DFT results

crystal & space group & system & functional & remark & result & measured \\
\hline
isolated W atom adsorbed on the clean α-Al$_2$O$_3$(0001) surface & - & - & r2SCAN+rVV10 & - & distance to the nearest O atom (at the easiest hop's saddle) 2.12 Å; height above the clean surface's outermost atom (at the easiest hop's saddle) 1.65 Å; Bader charge (at the easiest hop's saddle) 0.15 e; magnitude of its Hirshfeld spin moment (at the easiest hop's saddle) 3.60 μB & - \\
copper & - & - & r²SCAN & - & lattice constant a 3.576 Å & a = 3.607 Å (fcc, X-ray diffraction) \\
amorphous SiO2 with 4.1 OH per nm² & - & reaction O-H* + O-Si(SiCl3)Cl2* → (O)2Si(SiCl3)Cl* + HCl (later ligand exchange; following O-H* + Si2Cl6 → O-Si(SiCl3)Cl2* + HCl; the grafted Si is bonded to one O of the surface; SiCl3 = trichlorosilyl), 1.45 nm² cell & r2SCAN+rVV10 & one patch of a glass that a learned potential made & H-Cl distance at the transition state (a bond that the reaction forms) 1.90 Å; Si-O distance at the transition state (a bond that the reaction forms) 1.88 Å; O-H distance at the transition state (a bond that the reaction breaks) 1.02 Å; Si-Cl distance at the transition state (a bond that the reaction breaks) 2.56 Å; lower bound on the transition state's imaginary frequency 93 cm-1 & - \\
ZrO$_2$ with an amorphous structure & - & reaction Zr-O + HCl → Zr-Cl + H-O of one molecule with one Zr-O bond, one representative bond, d(Zr–O) = 2.02 Å, forming ∠Zr–O–Zr = 107° and 145°, attacked Zr bound to 7 O, leaving O to 3 Zr & PBE0-D3(BJ) on r2SCAN+rVV10 geometries & the same calculation in r2SCAN+rVV10 missed its lab check on reaction energies; a learned potential made the glass; other bonds change too; the search is unsure in glasses with a metal; the molecule falls apart with no barrier; the attacked bond doesn't fully break & reaction energy (from the free gas and the empty glass, negative if favourable) 0.66 eV & - \\
TiSi$_2$ (Strukturbericht C54), (131) twin boundary, Cl on Ti site & - & one solute atom per 0.73 nm², substituted for Ti lying 0.9 Å from the boundary plane, a and c taken as the shortest and longest axes & r²SCAN & not checked against measurements; the solute relaxes over 1 Å off that site & segregation energy from a substitutional site in bulk TiSi2 (negative if bound) -0.41 eV & - \\
F on O's site in amorphous InGaZnO4 (cooled at 270 K/ps) & - & at an O site originally bonded to Ga at 1.88 Å, Ga at 1.91 Å, Zn at 2.09 Å, In at 2.28 Å & r²SCAN & a learned potential made the glass; not checked against measurements; one site in one model; may include the glass's own relaxation; the ion has left its site, so it's more like an interstitial near a neutral vacancy; includes a lasting rearrangement of the glass & transition level below conduction band (+1/-1) -0.80 eV & - \\
amorphous mixed oxide of indium, gallium and zinc in the atomic proportions 3:2:1 & - & O atom (bonded to 3 Ga; 2.23 Å from the defect) at an O vacancy holding one H (charge -1; as H on metal; the missing O was bonded to 2 In and 2 Ga; nearest metals Ga at 2.0 Å, In at 2.1 Å, In at 2.2 Å, Ga at 2.2 Å and In at 3.5 Å) & r²SCAN & such values missed their lab check; a learned potential made the glass; metals trap two of the electrons, and in HSE06 such forms are almost never as stable as charge +1 & quadrupole coupling C_Q of ¹⁷O 5.45 MHz; field-gradient asymmetry η 0.49 & - \\
cubic indium sesquioxide & - & Ce$_{\mathrm{In}}$, at the 24d position, 6 × O at ⟨d⟩ = 2.19 Å & r²SCAN & - & distance from the Ce atom to its nearest neighbour, O (charge +1) 2.18 Å; displacement of the Ce atom from the lattice site (charge +1) 0.03 Å; distance from the Ce atom to its nearest neighbour, O (charge 0) 2.24 Å; displacement of the Ce atom from the lattice site (charge 0) 0.04 Å & - \\
cubic nickel monoaluminide & Pm-3m, no. 221 & migration of the Br interstitial, highest-lying saddle configuration for diffusion in 3D, bromine neighboured by 2 Ni and 3 Al, host aluminum dislodged from lattice sites & r²SCAN & - & Bader charge of Br -1.09 e; Bader volume of Br 17.9 Å³ & - \\
uncovered (111) face of rhodium & - & surface Rh atom (bonded to H and 9 Rh, and to S of the adsorbate; 0.1 Å above the adsorbate-free surface's top heavy atom) beside reacted EtSH (split into C2H5S (on Rh) and H (on Rh)), 1.01 nm⁻² coverage & r2SCAN ΔSCF on r2SCAN+rVV10 geometries & its lab check passed, but had no case like this; other products may be lower & core-level Rh 3d5/2 binding energy (from the Fermi level, calibrated to one measured line) 307.14 eV; core-level Rh 3d5/2 binding-energy shift (relative to the substrate's own line) -0.08 eV; initial-state part of the Rh 3d5/2 shift (relative to the substrate's own line) -0.28 eV; final-state (screening) part of the Rh 3d5/2 shift (relative to the substrate's own line) 0.20 eV & - \\
SiH2(CH3)2 adsorbed on Mo(110) & - & - & r2SCAN+rVV10//rev-vdW-DF2 & the same calculation in rev-vdW-DF2 missed its lab check; some starts fell apart, so it may be short-lived & adsorption energy (negative if bound) -2.41 eV; formation energy (against CH4(g), SiH4(g) and H2(g)) -1.91 eV & - \\
Mo(NH$_2$)I$_2$* → MoI$_2$* + NH$_2$* on the Mo/N-terminated β-Mo$_2$N(001) surface & - & - & optB88-vdW//rev-vdW-DF2 & the same calculation in rev-vdW-DF2 missed its lab check; the program warned about an electronic state; the barrier may be far too high, as the path may not begin at the reactant's lowest pose & activation barrier from the adsorbed reactant 0.89 eV & - \\
gas-phase reaction LaBr2 → LaBr + Br & - & - & a collision-limit estimate on ωB97M(2)//PBE0-D3(BJ) & not checked against measurements; a ground state's spin is unsure & log10 of an upper bound on the high-pressure rate constant in s⁻¹ (200 °C) -33.6; log10 of an upper bound on the high-pressure rate constant in s⁻¹ (300 °C) -25.0; log10 of an upper bound on the high-pressure rate constant in s⁻¹ (400 °C) -19.0 & - \\
pair of neutral K and Pt atoms in vacuum & - & energy: CM frame, scattering: classical, potential: repulsive part, state: lowest found & scalar-relativistic ωB97M-V & not checked against measurements & momentum-transfer cross section (at 100 eV) 4.24 Å²; momentum-transfer cross section (at 300 eV) 2.69 Å²; momentum-transfer cross section (at 1000 eV) 1.50 Å²; momentum-transfer cross section (at 3000 eV) 0.783 Å² & - \\
Ni/Si-terminated NiSi(111) with one Si atom 0.3 Å below the surface replaced by H & - & axes b < a < c, H sits at the side of the vacancy, whose formation is included & BEEF-vdW on rescaled rev-vdW-DF2 geometries & the same calculation in rev-vdW-DF2 missed its lab check on pure metals & substitution energy (H taken from gaseous ½ H2, Si returned to solid Si) 0.92 eV; segregation energy (from the like site 4.9 Å deep, negative if this site is favored) -0.75 eV & - \\
(2×2)-O_hcp/Ru(0001) at θ_O = 0.25 & - & Si atom (bonded to N and 3 C; one of 2 alike) of intact adsorbed SiMe3(NHSiMe3), 0.99 nm⁻² coverage & r2SCAN on r2SCAN+rVV10 geometries & - & Bader charge of Si (ground state) 2.87 e & - \\
clean (111) facet of Pt & - & MoCl5 adsorbed on a full inhibitor layer of (dimethylamino)trimethylsilane (bound by SiMe3(NMe2) → SiC5H14N* + ½ H2; 1.8 per nm²), cell footprint 1.67 nm² & optB88-vdW//r2SCAN+rVV10 & not checked against measurements; its electronic state is in doubt; the inhibitors move aside, over an unknown barrier & molecular adsorption energy (negative if bound) -1.63 eV & - \\
oxygen-deficient Y-doped rutile TiO$_2$ (2 Ti-site Y and 1 O vacancy in 8 f.u.) & - & lowest-energy configuration found, (110) film epitaxially strained to IrO$_2$, space group P1, ideal rutile axes with a ≤ b, single domain at 0 K and constant strain & DFT-LDA & the same calculation in r2SCAN+rVV10 missed its lab check; the rutile cell is partly reconstructed; functionals disagree on how polar it is; for one orientation of the dopants; the cell is polar, so this may be a frozen ferroelectric's response; undoped rutile TiO2 comes out much too soft & lowest principal static permittivity 16.6; middle principal static permittivity 30.7; highest principal static permittivity 51.6 & - \\
Al/Ir-terminated IrAl(110) with one Ir atom 4.4 Å below the surface replaced by Ti & - & - & r2SCAN+rVV10 on rescaled rev-vdW-DF2 geometries & the same calculation in rev-vdW-DF2 missed its lab check on pure metals & substitution energy (Ti taken from solid Ti, Ir returned to solid Ir) 1.76 eV & - \\
P4mm KNbO$_3$(001) ferroelectric capacitor with SrO-terminated SrIrO$_3$(001) top and bottom electrodes in short circuit & - & 17 cation planes thick, ending in NbO2, cubic perovskite SrIrO3 strained to fit the film, abrupt single-domain model, planes counted from the interface that the polarization points away from & r2SCAN+rVV10 & not checked against measurements & density of states at the Fermi level in cation plane 1 0.013 per eV per cation; density of states at the Fermi level in cation plane 2 0.00034 per eV per cation; density of states at the Fermi level in cation plane 3 0.00062 per eV per cation; density of states at the Fermi level in cation plane 4 2.7e-05 per eV per cation; density of states at the Fermi level in cation plane 5 0.0033 per eV per cation; density of states at the Fermi level in cation plane 6 0.00016 per eV per cation & - \\
germanium & - & F$_{\mathrm{i}}$-H$_{\mathrm{i}}$ associate, at the measured lattice, charge 0, atom: F with 1 Ge at 1.90 Å, part of the defect & r²SCAN & - & Bader charge of F (ground state) -0.82 e & - \\
amorphous gallium zinc oxide (1:5 Ga:Zn) with one O replaced by N & - & charge +1, as N bonded to an O, with O bonded to Zn at 1.89 Å, Zn at 1.89 Å, and N bonded to Zn at 1.92 Å, Zn at 1.93 Å, Zn at 1.96 Å & r²SCAN & a learned potential made the glass; the holes would rather be in the valence band & O-N bond length 1.507 Å; highest harmonic wavenumber of the defect's atoms, with the host held 811 cm-1; Bader charge of that O -0.90 e; Bader charge of that N -0.84 e & - \\
second transition state in the aqueous cleavage of the Ge-Ge bond of GeH2(GeH3)-GeH3 (a cluster model of germanium) by F⁻ & - & 3 further explicit waters, etchant at 1 mol/L, direct path with no adduct; at this point: Ge-O forms and H transfer & ωB97M-V/SMD//B3LYP-D4 & - & intrinsic atomic orbital charge on the central Ge 0.71 e; intrinsic atomic orbital charge on the leaving Ge -0.09 e; Ge-O Wiberg bond order (forming bond) 0.33 & - \\
amorphous HfO$_2$ surface with an OH density of 6.7 nm⁻² & - & reaction [C4H10O3P]H* + Hf(NEtMe)4 → [C4H10O3P]Hf(NEtMe)3* + HNEtMe (Hf(NEtMe)4 = tetrakis(ethylmethylamido)hafnium) at a full inhibitor layer of butylphosphonic acid (bound by BuPO3H2 + OH* → PC4H10O3* + H2O; 3.3 per nm²), cell footprint 1.19 nm² & HSE06-D3(BJ)//r2SCAN+rVV10 & not checked against measurements; from a constrained structure, not a true saddle; one patch of a glass that a learned potential made & transition-state energy (relative to the separated reactants) -0.29 eV; activation barrier (from the adsorbed state) 0.53 eV & - \\
amorphous indium-zinc oxide (1:3 In:Zn) & - & In atom (bonded to 6 O; 3.45 Å from the defect) at an O vacancy holding two H (charge 0; as two H on metals; the missing O was bonded to 1 In and 3 Zn; nearest metals Zn at 2.1 Å, Zn at 2.1 Å, Zn at 2.3 Å, In at 2.3 Å and Zn at 3.2 Å) & LAK on r2SCAN geometries & such values missed their lab check, which had only other elements; a learned potential made the glass & quadrupole coupling C_Q of ¹¹⁵In -138 MHz & - \\
elemental silicon & - & Ta$_{\mathrm{Si}}$, charge 0, spin 1/2, about D2d symmetry, nucleus: Si with 3 Si at 2.35 Å and 1 Ta at 2.51 Å, 2.51 Å from the atom with the most spin, mean of 4 alike & r2SCAN on HSE06 geometries & - & net spin on the atom (in its Voronoi cell) 0.025 electrons & - \\
gas-phase dissociative ionization e⁻ + SnH2(tBu) → SnH(tBu)⁺ + H + 2 e⁻ & - & - & B2GP-PLYP-D3(BJ)//ωB97X-D3(BJ) & not checked against measurements & thermochemical threshold energy at 0 K 9.32 eV & - \\
rutile TiO2 with 1 Ba for Ti and 2 F for O in 16 formula units & - & lowest arrangement found, stress-free, space group P1, the ideal rutile cell's axes a ≤ b, single domain at 0 K and fixed strain & DFT-LDA & the same calculation in r2SCAN+rVV10 missed its lab check; the rutile cell is partly reconstructed; the rutile cell can't hold a distortion that may lower it; the cell is polar, so this may be a frozen ferroelectric's response; undoped rutile TiO2 comes out much too soft & lowest principal static permittivity 70.1; middle principal static permittivity 111; highest principal static permittivity 263 & - \\
pair of neutral N and Cr atoms in vacuum & - & spin-polarized (unrestricted), lowest state found & scalar-relativistic r2SCAN & - & expectation value of S² (1.4 Å apart) 3.85 & - \\
reaction Al(acac)Cl* → Al(acac)* + Cl* on Al-terminated RuAl(100) & - & acac: acetylacetonate & r2SCAN+rVV10//rev-vdW-DF2 & the same calculation in rev-vdW-DF2 missed its lab check; the saddle has no imaginary mode on a rigid slab & activation barrier from the adsorbed reactant 1.16 eV & - \\
180° domain wall on the (21-30) plane in wurtzite MgTe & - & IDB* wall with one kink per 2.5 unit cells, moving by kink propagation & r2SCAN+rVV10 & this method missed its lab check & expansion across the wall 9 pm & - \\
excess hydrogen atom in a-Ni$_{50}$Zr$_{50}$ & - & mean across supercells, equilibrium occupancy θ = 0.5 at the most stable site, ideal H$_2$ gas & r²SCAN & this method missed its lab check on diffusion barriers; the glass itself settled at a site, which makes this unsure; a learned potential made the glass & log10 of the gas pressure in bar (25 °C) -22.5; log10 of the gas pressure in bar (100 °C) -16.6; log10 of the gas pressure in bar (400 °C) -6.0 & - \\